Simulation summary

LAK gives orthorhombic HfNb3Se8 (Cmmm) (remark: doubtful: it includes the strain energy of another functional's geometry) a formation energy of -0.80 eV per atom.
RPBE predicts that orthorhombic VPdNi (Imm2) (remark: doubtful: it includes the strain energy of another functional's geometry) has a formation energy of -0.21 eV per atom.
vdW-DF-cx gives tetragonal SrTi3O6 (P4/mmm) (remark: doubtful: it includes the strain energy of another functional's geometry) a formation energy of -3.02 eV per atom.
SevenNet-l3i5 (machine-learned potential) gives Ge2Pb3C3Sn2 (R3m) (remark: doubtful: it relaxed to a cell whose proportions differ from the given one's by over 8%) a formation energy of 0.89 eV per atom.
GGA-PBE predicts that orthorhombic Y3TaO7 (Cmme) (remark: doubtful: it includes the strain energy of another functional's geometry) has a formation energy of -3.16 eV per atom.
PBEsol+D3(BJ) predicts that trigonal Hg6SSe3Te2 (P3m1) (remark: doubtful: it includes the strain energy of another functional's geometry) has a formation energy of -0.11 eV per atom.
TPSS gives tetragonal Hf2Ni (I4/mcm) (remark: doubtful: it includes the strain energy of another functional's geometry) a formation energy of -0.34 eV per atom.
PBE+U predicts that orthorhombic Rb2NiV2O7 (P21212) has a formation energy of -2.23 eV per atom.
RPBE+D3 gives trigonal ordered AlSe0.25S0.75 (P-3m1) (P-3m1 configuration, 17% heteroatomic pairs) a formation energy of -0.87 eV per atom.
DFT-LDA predicts that a nanosheet of GaSe has a formation energy of -0.52 eV per atom.
LAK predicts that pyrite-type OsTe2 has a formation energy of -0.08 eV per atom.
PET-OMAD-S (machine-learned potential) predicts that NaAgTe (P4/nmm) has a formation energy of -0.51 eV per atom.
optB88-vdW gives Ni4GeSi3 (Pm) a formation energy of -0.38 eV per atom.
MACE-MPA-0+D3(BJ) (machine-learned potential) predicts that trigonal ordered Mg0.5Cd0.25Zn0.25O (P3m1) (P3m1 configuration, 20% heteroatomic pairs) has a formation energy of -2.07 eV per atom.
When AgInTe2 (I-42d) is measured, the formation enthalpy is -123 kJ/mol. DFT-LDA predicts that AgInTe2 (R3m) (remark: doubtful: it includes the strain energy of another functional's geometry) has a formation energy of -0.02 eV per atom.
r²SCAN predicts that Ru2PtNiSi8 (R3m) has a formation energy of -0.35 eV per atom.
PW91 gives tetragonal GeGa2Te4 (I-4m2) (remark: doubtful: it includes the strain energy of another functional's geometry) a formation energy of -0.06 eV per atom.
GGA-PBEsol predicts that K2Sb4S7 (C2/c) has a formation energy of -0.57 eV per atom.
PET-OMat-S (machine-learned potential) predicts that LaBi2 (Cmce) has a formation energy of -0.70 eV per atom.
GGA-PBE predicts that monoclinic LuScAl2O6 (P21/c) (remark: doubtful: it includes the strain energy of another functional's geometry) has a formation energy of -3.09 eV per atom.
GGA-PBEsol predicts that AlBNAs (R3m) has a formation energy of -0.61 eV per atom.
rSCAN gives WTi3Si2Ge2 (Pm) (remark: doubtful: it includes the strain energy of another functional's geometry) a formation energy of -0.31 eV per atom.
GGA-PBEsol gives MoAl2 (Fm-3m) a formation energy of 0.50 eV per atom.
GGA-PBE predicts that TaSn2S6 (P-3m1) (remark: doubtful: it includes the strain energy of another functional's geometry) has a formation energy of -0.52 eV per atom.
SCAN predicts that W3MoS7Se (P3m1) (remark: doubtful: it includes the strain energy of another functional's geometry) has a formation energy of -0.86 eV per atom.
PET-OMAD-S (machine-learned potential) predicts that monoclinic SnSi2CGe2 (Cm) has a formation energy of 0.25 eV per atom.
AM05 gives AlNbO4 (P-4m2) a formation energy of -2.59 eV per atom.
GGA-PBE predicts that rhombohedral ordered Mg0.5Zn0.5O (R-3m) has a formation energy of -2.11 eV per atom.
rev-vdW-DF2 predicts that hexagonal ScBN2 (P-6m2) has a formation energy of 0.19 eV per atom.
GGA-PBEsol predicts that tetragonal MnFePtNi9 (P4mm) has a formation energy of -0.07 eV per atom.
PET-OMAD-S+D3(BJ) (machine-learned potential) gives monoclinic ordered W0.25Mo0.75S1.5Se0.5 (Cm) a formation energy of -0.97 eV per atom.
GGA-PBEsol gives orthorhombic NbMoTi2Si4 (Pmm2) a formation energy of -0.47 eV per atom.